First-principles data

compound  symmetry  method  remark  lowest zone-center optical phonon frequency (negative if imaginary) [cm⁻¹]
tetragonal KMnTe₂  I-4m2  r2SCAN  doubtful: it relaxed to a cell whose proportions differ from the given one's by over 8%  51.74